Mg2Cd3HgS6 (Cm), antimony replacing sulfur (SbS) (next to 3 Cd and 1 Mg), substituted fraction x = 1/18 | r2SCAN meta-GGA | net spin moment of the cell: 1 μB | largest spin moment on one atom: 0.307 μB
Ca3Ag2F8 (P2/m), (100) surface, 13.3 Å film | HSE03+SOC | electron affinity: 3.16 eV
ordered Ga0.6Al0.4P0.8Sb0.2 (11-20) surface (R3m), slab thickness = 7.9 Å | HISS | electron affinity: 3.98 eV
NaSc7C6 (P1), near configuration | DFT (PBEsol) | shortest distance between the two Na atoms: 2.586 Å
ordered LiIn0.5Al0.5Se2 (I-42m), lead replacing indium (PbIn), substituted fraction x = 1/4 | M05 (remark: doubtful) | calculated widest gap near the Fermi level: 0.686 eV | net spin moment of the cell: 0.500 μB | largest spin moment on one atom: 0.075 μB
KCu2NbSe4 (Pm) | DFT (PBEsol) | calculated widest gap near the Fermi level: 1.390 eV | calculated gap between filled and empty levels: 1.390 eV
TiVFeCo (F-43m), Sc substituting for Ti, 1 in 8 | r2SCAN+rVV10 (remark: doubtful) | density of states within about 0.4 eV of the Fermi level: 0.757 states/eV per atom | spin polarisation near the Fermi level: 48.36 % | net spin moment of the cell: 12.92 μB | largest spin moment on one atom: 1.648 μB
Ca3PdCu, slab model of the (010) surface, ~8 Å thick, indexed on the ordered crystal's axes | HSE03 | calculated band gap: 0.00 eV